At the PBE level, the (11-20) surface of NaLiAl2S4 (P3m1) (3.8 Å film) shows an E_vac − E_CBM of 2.98 eV.

At the PBE+D3(BJ) level, a 2D sheet of SnSSe (No. 156) (3L) shows a harmonic mean of the directional hole effective masses of 0.361 m_0.